First-principles data

Task: estimate the r²SCAN+rVV10 result for cation-codoped polar orthorhombic ZrO2 containing Ca (3.12% of cation sites) and Ta (6.25% of cation sites) (fully relaxed, single Zr29Ta2CaO64 SQS).
Answer: volume/cation 33.85 Å3 and avg. polar displacement of anions vs. ideal fluorite lattice sites 0.289 Å

Q: What does LAK on r²SCAN geometries give for an O atom (bonded to 3 Ga; to 3 Ga and 1 Zn without the defect; 3.92 Å from the defect) at interstitial H (charge -1; as a hydroxyl; nearest metals Ga at 2.4 Å, Ga at 2.5 Å, In at 2.6 Å, Ga at 2.7 Å and In at 2.9 Å) in amorphous In-Ga-Zn oxide (In:Ga:Zn = 1:4:1) (remark: such values missed their lab check; a learned potential made the glass; metals trap two of the electrons, and in HSE06 such forms are almost never as stable as charge +1; includes a lasting rearrangement of the glass)?
A: The ¹⁷O quadrupolar coupling constant C_Q is 3.84 MHz.